DFT results

According to DFT-r2SCAN, AgMg2ScTe4 (I-42m) has a theoretical density of 4.35 g cm⁻³, an energy above the lowest-energy combination of other phases of 82 meV per atom and a cohesive energy of 3.34 eV/atom.

According to DFT-r2SCAN, Mg2Ni12P7 (P-6) has a theoretical density of 6.52 g cm⁻³, an energy above the lowest-energy combination of other phases of -4 meV per atom, a cohesive energy of 4.53 eV/atom and a D(EF) of 0.64 per eV per atom.